r2SCAN gives potassium vanadium bromide (KVBr$_{3}$) (space group P6$_{3}$/mmc, hexagonal) a mean atomic volume of 29.6 A^3/atom.
HSE06 gives MgAl2O(BO3)2 (space group R-3c) a mean atomic volume of 11.6 A^3/atom.